{"formula": "Cs4RbCuSb2", "sg": "R-3m", "xc": "DFT-PBEsol", "Cs5CuSb2–Rb5CuSb2 mixing energy (R-3m endmembers as reference) [meV per atom]": 14.94, "hole effective mass (harmonic mean over directions) [m_0]": 0.846}
{"formula": "Cs1 Cu1 Rb4 Sb2", "sg": "R-3m", "xc": "DFT-HSE06", "Cs5CuSb2–Rb5CuSb2 mixing energy (R-3m endmembers as reference) [meV per atom]": -7.843}